## orthorhombic Zr [#72]
r2SCAN results
width of hyperbolic range: 0.00 eV
mean interband ε2 from 800 to 2500 nm: 44